{"compound": "Cs2PbSi", "space_group": "P-42c, No. 112", "system": "temperature: 300", "method": "Boltzmann equation in r²SCAN", "average lattice thermal conductivity at 300 K (r2SCAN) [W m⁻¹ K⁻¹]": 0.17, "lattice contribution to the thermal conductivity along the least conducting axis at 300 K, calculated by solving the BTE with the r²SCAN functional [W m⁻¹ K⁻¹]": 0.16, "lattice thermal conductivity anisotropy ratio κ_max/κ_min at 300 K (BTE, r2SCAN)": 1.10, "⟨Γ/ω⟩ (phonon BTE, r2SCAN, 300 K) [%]": 6.03, "proportion of κL due to wave-like phonon tunnelling at 300 K (Boltzmann equation, r2SCAN) [%]": 52.21}
{"compound": "Cs2KSc(BO3)2", "space_group": "P2_1, No. 4", "system": "temperature: 300", "method": "Boltzmann equation in r²SCAN", "average lattice thermal conductivity at 300 K (r2SCAN) [W m⁻¹ K⁻¹]": 0.74, "lattice contribution to the thermal conductivity along the least conducting axis at 300 K, calculated by solving the BTE with the r²SCAN functional [W m⁻¹ K⁻¹]": 0.63, "lattice thermal conductivity anisotropy ratio κ_max/κ_min at 300 K (BTE, r2SCAN)": 1.26, "⟨Γ/ω⟩ (phonon BTE, r2SCAN, 300 K) [%]": 5.12, "proportion of κL due to wave-like phonon tunnelling at 300 K (Boltzmann equation, r2SCAN) [%]": 32.11}
{"compound": "cubic BAs", "system": "temperature: 300", "method": "Boltzmann equation in r²SCAN", "average lattice thermal conductivity at 300 K (r2SCAN) [W m⁻¹ K⁻¹]": 1415.0, "lattice contribution to the thermal conductivity along the least conducting axis at 300 K, calculated by solving the BTE with the r²SCAN functional [W m⁻¹ K⁻¹]": 1415.01, "lattice thermal conductivity anisotropy ratio κ_max/κ_min at 300 K (BTE, r2SCAN)": 1.00, "⟨Γ/ω⟩ (phonon BTE, r2SCAN, 300 K) [%]": 0.03, "proportion of κL due to wave-like phonon tunnelling at 300 K (Boltzmann equation, r2SCAN) [%]": 0.04, "observed": "thermal conductivity = 1160 W/(m K) (zincblende, single crystal, 298 K, natural boron, highest of many spots, time-domain thermoreflectance)"}
{"compound": "chalcopyrite MgSiAs2", "system": "temperature: 300", "method": "Boltzmann equation in r²SCAN", "average lattice thermal conductivity at 300 K (r2SCAN) [W m⁻¹ K⁻¹]": 21.2, "lattice contribution to the thermal conductivity along the least conducting axis at 300 K, calculated by solving the BTE with the r²SCAN functional [W m⁻¹ K⁻¹]": 21.10, "lattice thermal conductivity anisotropy ratio κ_max/κ_min at 300 K (BTE, r2SCAN)": 1.02, "⟨Γ/ω⟩ (phonon BTE, r2SCAN, 300 K) [%]": 0.53, "proportion of κL due to wave-like phonon tunnelling at 300 K (Boltzmann equation, r2SCAN) [%]": 0.59}
{"compound": "hexagonal YGaO3", "space_group": "P6_3cm, No. 185", "system": "temperature: 300", "method": "Boltzmann equation in r²SCAN", "average lattice thermal conductivity at 300 K (r2SCAN) [W m⁻¹ K⁻¹]": 11.1, "lattice contribution to the thermal conductivity along the least conducting axis at 300 K, calculated by solving the BTE with the r²SCAN functional [W m⁻¹ K⁻¹]": 9.43, "lattice thermal conductivity anisotropy ratio κ_max/κ_min at 300 K (BTE, r2SCAN)": 1.53, "⟨Γ/ω⟩ (phonon BTE, r2SCAN, 300 K) [%]": 2.77, "proportion of κL due to wave-like phonon tunnelling at 300 K (Boltzmann equation, r2SCAN) [%]": 6.96}
{"compound": "LiBe2BO4", "space_group": "Pmn2_1, No. 31", "system": "temperature: 300", "method": "Boltzmann equation in r²SCAN", "average lattice thermal conductivity at 300 K (r2SCAN) [W m⁻¹ K⁻¹]": 67.9, "lattice contribution to the thermal conductivity along the least conducting axis at 300 K, calculated by solving the BTE with the r²SCAN functional [W m⁻¹ K⁻¹]": 62.54, "lattice thermal conductivity anisotropy ratio κ_max/κ_min at 300 K (BTE, r2SCAN)": 1.22, "⟨Γ/ω⟩ (phonon BTE, r2SCAN, 300 K) [%]": 0.34, "proportion of κL due to wave-like phonon tunnelling at 300 K (Boltzmann equation, r2SCAN) [%]": 0.69}
{"compound": "Cs4MgBi2", "space_group": "R-3m", "system": "temperature: 300", "method": "Boltzmann equation in r²SCAN", "average lattice thermal conductivity at 300 K (r2SCAN) [W m⁻¹ K⁻¹]": 0.41, "lattice contribution to the thermal conductivity along the least conducting axis at 300 K, calculated by solving the BTE with the r²SCAN functional [W m⁻¹ K⁻¹]": 0.33, "lattice thermal conductivity anisotropy ratio κ_max/κ_min at 300 K (BTE, r2SCAN)": 1.35, "⟨Γ/ω⟩ (phonon BTE, r2SCAN, 300 K) [%]": 5.61, "proportion of κL due to wave-like phonon tunnelling at 300 K (Boltzmann equation, r2SCAN) [%]": 12.73}
{"compound": "Be4Al4C2Se3S3", "space_group": "Pmm2, No. 25", "system": "temperature: 300", "method": "Boltzmann equation in r²SCAN", "average lattice thermal conductivity at 300 K (r2SCAN) [W m⁻¹ K⁻¹]": 48.5, "lattice contribution to the thermal conductivity along the least conducting axis at 300 K, calculated by solving the BTE with the r²SCAN functional [W m⁻¹ K⁻¹]": 20.84, "lattice thermal conductivity anisotropy ratio κ_max/κ_min at 300 K (BTE, r2SCAN)": 3.03, "⟨Γ/ω⟩ (phonon BTE, r2SCAN, 300 K) [%]": 0.29, "proportion of κL due to wave-like phonon tunnelling at 300 K (Boltzmann equation, r2SCAN) [%]": 0.22}
{"compound": "3C-GeC", "system": "temperature: 300", "method": "Boltzmann equation in r²SCAN", "average lattice thermal conductivity at 300 K (r2SCAN) [W m⁻¹ K⁻¹]": 287.1, "lattice contribution to the thermal conductivity along the least conducting axis at 300 K, calculated by solving the BTE with the r²SCAN functional [W m⁻¹ K⁻¹]": 287.06, "lattice thermal conductivity anisotropy ratio κ_max/κ_min at 300 K (BTE, r2SCAN)": 1.00, "⟨Γ/ω⟩ (phonon BTE, r2SCAN, 300 K) [%]": 0.10, "proportion of κL due to wave-like phonon tunnelling at 300 K (Boltzmann equation, r2SCAN) [%]": 1.00}
{"compound": "WN2", "space_group": "P-6m2, No. 187", "system": "temperature: 300", "method": "Boltzmann equation in r²SCAN", "average lattice thermal conductivity at 300 K (r2SCAN) [W m⁻¹ K⁻¹]": 282.0, "lattice contribution to the thermal conductivity along the least conducting axis at 300 K, calculated by solving the BTE with the r²SCAN functional [W m⁻¹ K⁻¹]": 268.40, "lattice thermal conductivity anisotropy ratio κ_max/κ_min at 300 K (BTE, r2SCAN)": 1.15, "⟨Γ/ω⟩ (phonon BTE, r2SCAN, 300 K) [%]": 0.10, "proportion of κL due to wave-like phonon tunnelling at 300 K (Boltzmann equation, r2SCAN) [%]": 0.00}
{"compound": "Zn3BeS4", "space_group": "P-43m, No. 215", "system": "temperature: 300", "method": "Boltzmann equation in r²SCAN", "average lattice thermal conductivity at 300 K (r2SCAN) [W m⁻¹ K⁻¹]": 18.0, "lattice contribution to the thermal conductivity along the least conducting axis at 300 K, calculated by solving the BTE with the r²SCAN functional [W m⁻¹ K⁻¹]": 18.03, "lattice thermal conductivity anisotropy ratio κ_max/κ_min at 300 K (BTE, r2SCAN)": 1.00, "⟨Γ/ω⟩ (phonon BTE, r2SCAN, 300 K) [%]": 0.83, "proportion of κL due to wave-like phonon tunnelling at 300 K (Boltzmann equation, r2SCAN) [%]": 1.03}
{"compound": "PbSc2Te4", "space_group": "Pnma, No. 62", "system": "temperature: 300", "method": "Boltzmann equation in r²SCAN", "average lattice thermal conductivity at 300 K (r2SCAN) [W m⁻¹ K⁻¹]": 0.48, "lattice contribution to the thermal conductivity along the least conducting axis at 300 K, calculated by solving the BTE with the r²SCAN functional [W m⁻¹ K⁻¹]": 0.35, "lattice thermal conductivity anisotropy ratio κ_max/κ_min at 300 K (BTE, r2SCAN)": 2.09, "⟨Γ/ω⟩ (phonon BTE, r2SCAN, 300 K) [%]": 5.59, "proportion of κL due to wave-like phonon tunnelling at 300 K (Boltzmann equation, r2SCAN) [%]": 36.53}
{"compound": "Be2Al2CSeS2", "space_group": "P-4m2, No. 115", "system": "temperature: 300", "method": "Boltzmann equation in r²SCAN", "average lattice thermal conductivity at 300 K (r2SCAN) [W m⁻¹ K⁻¹]": 61.0, "lattice contribution to the thermal conductivity along the least conducting axis at 300 K, calculated by solving the BTE with the r²SCAN functional [W m⁻¹ K⁻¹]": 34.32, "lattice thermal conductivity anisotropy ratio κ_max/κ_min at 300 K (BTE, r2SCAN)": 2.17, "⟨Γ/ω⟩ (phonon BTE, r2SCAN, 300 K) [%]": 0.29, "proportion of κL due to wave-like phonon tunnelling at 300 K (Boltzmann equation, r2SCAN) [%]": 0.17}
{"compound": "Rb2Pd3Te4", "space_group": "Fmmm, No. 69", "system": "temperature: 300", "method": "Boltzmann equation in r²SCAN", "average lattice thermal conductivity at 300 K (r2SCAN) [W m⁻¹ K⁻¹]": 0.53, "lattice contribution to the thermal conductivity along the least conducting axis at 300 K, calculated by solving the BTE with the r²SCAN functional [W m⁻¹ K⁻¹]": 0.24, "lattice thermal conductivity anisotropy ratio κ_max/κ_min at 300 K (BTE, r2SCAN)": 2.94, "⟨Γ/ω⟩ (phonon BTE, r2SCAN, 300 K) [%]": 3.40, "proportion of κL due to wave-like phonon tunnelling at 300 K (Boltzmann equation, r2SCAN) [%]": 13.00}
{"compound": "KLi2As", "space_group": "Pmmn", "system": "temperature: 300", "method": "Boltzmann equation in r²SCAN", "average lattice thermal conductivity at 300 K (r2SCAN) [W m⁻¹ K⁻¹]": 2.58, "lattice contribution to the thermal conductivity along the least conducting axis at 300 K, calculated by solving the BTE with the r²SCAN functional [W m⁻¹ K⁻¹]": 1.44, "lattice thermal conductivity anisotropy ratio κ_max/κ_min at 300 K (BTE, r2SCAN)": 2.84, "⟨Γ/ω⟩ (phonon BTE, r2SCAN, 300 K) [%]": 2.80, "proportion of κL due to wave-like phonon tunnelling at 300 K (Boltzmann equation, r2SCAN) [%]": 4.00}
{"compound": "Li6C3Cl2", "space_group": "P2_1/c, No. 14", "system": "temperature: 300", "method": "Boltzmann equation in r²SCAN", "average lattice thermal conductivity at 300 K (r2SCAN) [W m⁻¹ K⁻¹]": 2.23, "lattice contribution to the thermal conductivity along the least conducting axis at 300 K, calculated by solving the BTE with the r²SCAN functional [W m⁻¹ K⁻¹]": 2.01, "lattice thermal conductivity anisotropy ratio κ_max/κ_min at 300 K (BTE, r2SCAN)": 1.20, "⟨Γ/ω⟩ (phonon BTE, r2SCAN, 300 K) [%]": 6.37, "proportion of κL due to wave-like phonon tunnelling at 300 K (Boltzmann equation, r2SCAN) [%]": 30.62}